Q: What does vdW-DF-cx give for Mg2Cd2HgSe5 [C2]?
A: The harmonic mean of the directional hole effective masses is 0.329 m_0.

Q: What does HSE06@PBE give for a beta-Y2Si2O7(110) slab [#12] (5.4-Å-thick slab)?
A: The CBM depth below vacuum is 2.01 eV.

Q: What does HSE06@PBE give for a trigonal ordered In0.5Al0.5Sb(11-20) slab [#156] (6.7-Å-thick slab)?
A: The theoretical lowest direct band-gap energy E_dir is 1.474 eV.

Q: What does DFT-PBEsol give for tetragonal Al3PAs2 [#119]?
A: The a-axis length is 3.971 angstrom, the cell parameter along the c axis is 16.83 angstrom, the crystallographic density Dx is 3.276 g/cc, the average nearest-neighbor distance is 2.422 angstrom and the shortest interatomic distance is 2.393 angstrom.

Task: estimate the DFT-PBEsol result for C substituting for N in In3NAs2 [P3m1] (1 in 4).
Answer: DOS within ~0.4 eV of EF 0.154 states/eV per atom

Q: What does DFT-PBE give for a hexagonal GeSb2Te4(10-11) slab [#166] (11.2-Å-thick slab)?
A: The E_vac − EF is 4.79 eV.

Task: estimate the DFT-HSE06 result for a (11-20) thin film of Bi (thickness ~12 Å, In replacing the outermost Bi atoms) (remark: doubtful: this k-mesh is coarse for a metal).
Answer: E_vac − EF 3.86 eV

Task: estimate the HSE06@PBE result for a trigonal ordered In0.5Ga0.5N(11-20) slab [#156] (5.0-Å-thick slab).
Answer: CBM depth below vacuum 4.49 eV

Q: What does DFT-r2SCAN give for a monoclinic ordered In0.4Ga0.4Al0.2P(010) slab [#8] (4.0-Å-thick slab)?
A: The ionisation energy is 5.82 eV.

Q: What does DFT-r2SCAN give for a (110) thin film of PdNi3 (around 8 Å thick, {111} surface in the parent cubic setting)?
A: The total magnetic moment per atom is 0.69 μ_B/atom.

Q: What does DFT-PBE give for the neutral Ru vacancy in orthorhombic SrRuO3 [#63] (30-atom supercell)?
A: The mean outward NN displacement Δr around the defect is 0.274 angstrom and the maximum host-atom displacement Δr_max is 0.409 angstrom.

Q: What does r²SCAN+D4 give for orthorhombic AgCuAl [#44]?
A: The DOS within ~0.4 eV of EF is 0.220 states/eV per atom.